First-principles data

Task: estimate the r2SCAN result for CdZn4O5 [I-4m2].
Answer: mass per unit volume 5.97 g/cm³, E_compound − E_competing phases 37 meV per atom and cohesive energy Ec 3.61 eV per atom

Task: estimate the r2SCAN result for Sr2PdGa3 [P-6m2].
Answer: mass per unit volume 5.38 g/cm³, E_compound − E_competing phases 27 meV per atom, cohesive energy Ec 3.34 eV per atom and D(EF) 0.64 per eV per atom

As measured, CrGeTe3 (R-3) has a density of 6.091 g/cm³ (trigonal, 293 K, calculated from X-ray cell).
Task: estimate the r2SCAN+rVV10 result for CrGeTe3 (chromium germanium telluride) [R-3, rhombohedral].
Answer: mass per unit volume 5.95 g/cm³, E_compound − E_competing phases -44 meV per atom and cohesive energy Ec 3.37 eV per atom

Q: What does HSE06 give for CaTm2Ge4O12 [Cmme]?
A: The mass per unit volume is 5.74 g/cm³ and the E_compound − E_competing phases is 3 meV per atom.

Task: estimate the r2SCAN result for LaAu2In4 [Pnma, orthorhombic].
Answer: mass per unit volume 10.03 g/cm³, E_compound − E_competing phases -5 meV per atom, cohesive energy Ec 3.47 eV per atom and D(EF) 0.30 per eV per atom

Task: estimate the r2SCAN+rVV10 result for HfGeS3 [Pnma, orthorhombic].
Answer: mass per unit volume 5.02 g/cm³, E_compound − E_competing phases 5 meV per atom and cohesive energy Ec 5.19 eV per atom

Task: estimate the r2SCANh result for Cr11Si24Sb [F222, orthorhombic].
Answer: mass per unit volume 5.25 g/cm³ and E_compound − E_competing phases 263 meV per atom

Task: estimate the r2SCAN+rVV10 result for ScIn [P4/mmm, tetragonal].
Answer: mass per unit volume 6.03 g/cm³, cohesive energy Ec 4.00 eV per atom and D(EF) 0.533 per eV per atom

Q: What does r2SCAN give for NbNi4As2 [P42/mnm, tetragonal]?
A: The mass per unit volume is 8.93 g/cm³, the E_compound − E_competing phases is 24 meV per atom, the cohesive energy Ec is 4.74 eV per atom and the D(EF) is 0.74 per eV per atom.

Q: What does r2SCAN give for PtGeTe [P213, cubic]?
A: The mass per unit volume is 10.53 g/cm³, the E_compound − E_competing phases is 29 meV per atom and the cohesive energy Ec is 4.41 eV per atom.

Q: What does r2SCAN give for SrSiN2 [P21/c]?
A: The mass per unit volume is 4.33 g/cm³, the E_compound − E_competing phases is -89 meV per atom and the cohesive energy Ec is 5.39 eV per atom.

Q: What does r2SCAN+rVV10 give for InGaAsP [Pmm2]?
A: The mass per unit volume is 5.04 g/cm³, the E_compound − E_competing phases is 52 meV per atom and the cohesive energy Ec is 3.46 eV per atom.

Task: estimate the r2SCAN result for NbPd6Ag [P4/mmm].
Answer: mass per unit volume 11.30 g/cm³, cohesive energy Ec 4.51 eV per atom and D(EF) 0.664 per eV per atom

Task: estimate the r2SCAN result for Ga4Sb2O9 [Pbam, orthorhombic].
Answer: mass per unit volume 5.77 g/cm³, E_compound − E_competing phases -2 meV per atom and cohesive energy Ec 4.66 eV per atom

Task: estimate the LDA result for CdTi4N3 [P63/mmc, hexagonal].
Answer: mass per unit volume 6.39 g/cm³, E_compound − E_competing phases 28 meV per atom and D(EF) 0.57 per eV per atom

Q: What does r2SCAN give for BaPt3Cu2 [P6/mmm, hexagonal]?
A: The mass per unit volume is 13.04 g/cm³, the E_compound − E_competing phases is -38 meV per atom, the cohesive energy Ec is 5.04 eV per atom and the D(EF) is 0.40 per eV per atom.

Task: estimate the r2SCAN+U result for Ni4TiGeO8 [Cm, monoclinic].
Answer: mass per unit volume 5.54 g/cm³ and E_compound − E_competing phases 85 meV per atom

Task: estimate the r2SCAN result for BaGa2O4 [P21].
Answer: mass per unit volume 5.12 g/cm³, E_compound − E_competing phases 7 meV per atom and cohesive energy Ec 5.17 eV per atom

Task: estimate the LDA result for Hf2C [P-3m1].
Answer: mass per unit volume 13.06 g/cm³, E_compound − E_competing phases 64 meV per atom and D(EF) 0.55 per eV per atom

Experiment gives Sr2TiO4 (I4/mmm) a density of 4.7 g/cm³.
Task: estimate the r2SCAN result for K2NiF4-type strontium orthotitanate.
Answer: mass per unit volume 5.00 g/cm³ and E_compound − E_competing phases -11 meV per atom

Q: What does r2SCAN give for RaSiO3 [P212121, orthorhombic]?
A: The mass per unit volume is 5.88 g/cm³, the E_compound − E_competing phases is -10 meV per atom and the cohesive energy Ec is 6.10 eV per atom.

Q: What does r2SCAN+U give for Cs2NpO4 [I4/mmm]?
A: The mass per unit volume is 6.57 g/cm³ and the E_compound − E_competing phases is -101 meV per atom.

Task: estimate the r2SCAN+rVV10 result for ordered ZnTe0.5S0.5 [Cm, monoclinic].
Answer: mass per unit volume 5.14 g/cm³, E_compound − E_competing phases 49 meV per atom and cohesive energy Ec 2.92 eV per atom

Task: estimate the r2SCAN result for TcBe16Sn15As32 [P-4, tetragonal].
Answer: mass per unit volume 5.20 g/cm³, E_compound − E_competing phases 32 meV per atom and cohesive energy Ec 3.47 eV per atom